crystal	symmetry	system	functional	remark	result
Zr₂B	R3m	-	r²SCAN	-	lowest optical phonon at the zone centre (negative if imaginary) 40.45 cm⁻¹
ScRhNi₂	P4/mmm	-	GGA-PBEsol	-	lowest optical phonon at the zone centre (negative if imaginary) 160.7 cm⁻¹
Ni₂CuSn	I4/mmm	+1% (001) biaxial strain	r²SCAN	-	lowest optical phonon at the zone centre (negative if imaginary) 149.6 cm⁻¹
SrAuGa₃	I4mm	-	SevenNet-l3i5 (machine-learned potential)	-	lowest optical phonon at the zone centre (negative if imaginary) 43.88 cm⁻¹
D022 tantalum trialuminide	I4/mmm	strained +0.75% in shear between [100] and [001]	GGA-PBEsol	-	lowest optical phonon at the zone centre (negative if imaginary) 162.6 cm⁻¹
La₅In	P4/mmm	-	GGA-PBEsol	-	lowest optical phonon at the zone centre (negative if imaginary) 38.88 cm⁻¹
BeAg₂TiSe₄	I-42m	in the BeAg₂TiS₄ lattice	r2SCAN+D3(BJ)	-	lowest optical phonon at the zone centre (negative if imaginary) -43.77 cm⁻¹
KCo2As2	I4/mmm	-	GGA-PBEsol	-	lowest optical phonon at the zone centre (negative if imaginary) 115.6 cm⁻¹; resistivity from phonons at 300 K (in the basal plane) 17.45 μΩ cm; resistivity from phonons at 300 K (along c) 81.67 μΩ cm; electron-phonon coupling constant λ 0.219; electrons' mean free path at 300 K 10.19 nm
BaZnGa₃	I4mm	-	HSE	-	lowest optical phonon at the zone centre (negative if imaginary) 74.99 cm⁻¹
ScSbSe	P4/nmm	-	MACE-MPA-0 (machine-learned potential)	-	lowest optical phonon at the zone centre (negative if imaginary) 54.05 cm⁻¹
Y₂CoPtB	P4/mmm	-1.5% (110) biaxial strain	GGA-PBEsol	-	lowest optical phonon at the zone centre (negative if imaginary) -47.59 cm⁻¹
KRbAuBr₃Cl	Pm	-	r²SCAN	-	lowest optical phonon at the zone centre (negative if imaginary) 50.52 cm⁻¹
Heusler ZrNi₂In	-	-	HSE	-	lowest optical phonon at the zone centre (negative if imaginary) 78.96 cm⁻¹
Ge₃N₂	R-3m	-	HISS	-	lowest optical phonon at the zone centre (negative if imaginary) -171.3 cm⁻¹
V₂In	I4/mmm	-3% (001) biaxial strain	r²SCAN	-	lowest optical phonon at the zone centre (negative if imaginary) 166.8 cm⁻¹
Ba₂LuPO₆	Fm-3m	-	PET-OMat-S (machine-learned potential)	-	lowest optical phonon at the zone centre (negative if imaginary) 134.4 cm⁻¹; mean lattice thermal conductivity at 300 K 6.917 W/(m K); mean lattice thermal conductivity at 300 K with a single isotope of each element 6.936 W/(m K)
CdMgSSe	R3m	+1.5% (0001) biaxial strain	GGA-PBEsol	-	lowest optical phonon at the zone centre (negative if imaginary) 31.91 cm⁻¹
Al6P2AsSb3	P3m1	+3% biaxial strain in the (11-20) plane	GGA-PBEsol	-	lowest optical phonon at the zone centre (negative if imaginary) 34.93 cm⁻¹
NiGaO₃	P6₃/mmc	(11-20)-plane biaxial strain: +1%, cell clamped out of plane	GGA-PBEsol	-	lowest optical phonon at the zone centre (negative if imaginary) 86.44 cm⁻¹
VAu₃	P4/nmm	-	MACE-MPA-0 (machine-learned potential)	doubtful: it relaxed to a cell whose proportions differ from the given one's by over 8%	lowest optical phonon at the zone centre (negative if imaginary) 40.88 cm⁻¹
CaHfN₂	I-42d	-	r²SCAN	-	lowest optical phonon at the zone centre (negative if imaginary) 170.5 cm⁻¹; mean electronic relative permittivity 5.341; long-wavelength refractive index (mean over directions) 2.311; birefringence (extraordinary less ordinary index) 0.056
PtAl₆Si₂	P-62m	-	GGA-PBEsol	-	lowest optical phonon at the zone centre (negative if imaginary) 86.48 cm⁻¹; resistivity from phonons at 300 K (in the basal plane) 31.64 μΩ cm; resistivity from phonons at 300 K (along c) 11.14 μΩ cm; electron-phonon coupling constant λ 0.552; electrons' mean free path at 300 K 8.137 nm
selenium monosulfide	P1	+3% (010) biaxial strain	PET-MAD-S 1.6+D3(BJ) (machine-learned potential)	doubtful: it relaxed to a cell whose proportions differ from the given one's by over 8%	lowest optical phonon at the zone centre (negative if imaginary) 55.33 cm⁻¹
Ge₂BiGaSe₅	Cm	in the Ge₂BiSbSe₅ lattice	PET-OMat-S (machine-learned potential)	-	lowest optical phonon at the zone centre (negative if imaginary) -128.8 cm⁻¹
Mg₂YSi₂	P4/mmm	+1.6% (001) biaxial strain	PET-OMAD-S (machine-learned potential)	-	lowest optical phonon at the zone centre (negative if imaginary) 133.2 cm⁻¹
Nb2Zn	P4/nmm	-	HSE	-	lowest optical phonon at the zone centre (negative if imaginary) 72.03 cm⁻¹
A15 V₃Au	-	(110)-plane biaxial strain: +1.6%, cell clamped out of plane	PET-MAD-S 1.6 (machine-learned potential)	-	lowest optical phonon at the zone centre (negative if imaginary) 72.40 cm⁻¹
B3PAsSb	P3m1	at 8 GPa	r²SCAN	-	lowest optical phonon at the zone centre (negative if imaginary) 106.9 cm⁻¹; mean lattice thermal conductivity at 300 K 252.3 W/(m K); lattice thermal conductivity across the c axis at 300 K 309.0 W/(m K); lattice thermal conductivity along the c axis at 300 K 138.9 W/(m K); mean lattice thermal conductivity at 300 K with a single isotope of each element 299.3 W/(m K)
Pd₃In	Pm-3m	-	r²SCAN	-	lowest optical phonon at the zone centre (negative if imaginary) 119.0 cm⁻¹; electron-phonon coupling constant λ 0.260; electrons' mean free path at 300 K 12.49 nm
Sc₆As₂PSe₃	C2/m	-1.2% [100] uniaxial strain	GGA-PBEsol	-	lowest optical phonon at the zone centre (negative if imaginary) 90.09 cm⁻¹
KLiCdS2	P3m1	-	PET-MAD-S 1.6 (machine-learned potential)	-	lowest optical phonon at the zone centre (negative if imaginary) 80.91 cm⁻¹
Y₃AsTe₂	P-3m1	-	PET-OMat-S (machine-learned potential)	-	lowest optical phonon at the zone centre (negative if imaginary) 80.56 cm⁻¹